DFT results

| Crystal | Symmetry | Functional | Calculated band gap [eV] | lab value |
|---|---|---|---|---|
| YRh5 | P6/mmm | r2SCAN | 0.0 | band gap 0 eV (a metal, no gap) |
| KBa<sub>4</sub>GaAs<sub>2</sub>Te<sub>3</sub> | P2<sub>1</sub>/c, no. 14 | HSE06 | 1.9 | - |
| GaSiSe | R-3m, no. 166 | HSE06 | 1.6 | - |
| CsLi<sub>2</sub>NbS<sub>4</sub> | Ama2, no. 40 | HSE06 | 3.4 | - |
| Sr<sub>4</sub>Co<sub>3</sub>O<sub>10</sub> | P2<sub>1</sub>/c, no. 14 | HSE06 | 2.5 | - |
| ZnS | P6<sub>4</sub>22, no. 181 | HSE06 | 2.7 | ZnS (phase not stated): band gap 3.6 eV (bulk) |
| CsAlAs<sub>2</sub>Se<sub>5</sub> | P1, no. 1 | r2SCAN | 2.0 | - |
| NaLaSiO4 | Pnma | HSE06 | 5.7 | - |
| ordered Ge<sub>0.75</sub>Si<sub>0.25</sub>O<sub>2</sub> | Cmmm, no. 65 | evGW0 | 5.6 | - |
| CuVMo<sub>3</sub>S<sub>8</sub> | P2<sub>1</sub>/c, no. 14 | HSE06 | 1.1 | - |
| Bi<sub>2</sub>TiO<sub>5</sub> | Cm, no. 8 | HSE06 | 3.9 | - |
| Li<sub>3</sub>NbO<sub>4</sub> | I-42m, no. 121 | HSE06 | 7.1 | - |
| CuInMo<sub>2</sub>O<sub>8</sub> | P-1, no. 2 | r2SCAN | 1.9 | - |
| Gd<sub>2</sub>Mo<sub>3</sub>O<sub>12</sub> | Ia-3d, no. 230 | HSE06 | 5.4 | - |
| In2(CN2)3 | P312 | r²SCANh | 2.4 | - |
| Ca<sub>2</sub>PbSnSi<sub>2</sub>O<sub>10</sub> | P2<sub>1</sub>, no. 4 | HSE06 | 3.2 | - |
| Hf<sub>3</sub>GeO<sub>8</sub> | P-43m, no. 215 | r2SCAN | 4.9 | - |
| La<sub>4</sub>Si<sub>3</sub>O<sub>12</sub> | I-43d, no. 220 | HSE06 | 6.4 | - |
| ZnIn(PO4)(SO4) | I-4m2 | HSE06 | 5.4 | - |
| ScTe | Fm-3m, no. 225 | r²SCAN+rVV10 | 0.0 | - |
| Hg<sub>2</sub>Cd<sub>3</sub>SeS<sub>4</sub> | I-4m2, no. 119 | HSE06 | 1.0 | - |
| Sr<sub>4</sub>Pb<sub>4</sub>FeGa<sub>3</sub>V<sub>4</sub>O<sub>24</sub> | P-43m, no. 215 | HSE06 | 2.5 | - |
| Sr<sub>2</sub>ZnHfO<sub>5</sub> | Ima2, no. 46 | HSE06 | 4.6 | - |
| Ca2MnPtSi2O10 | P2/c | HSE06 | 1.4 | - |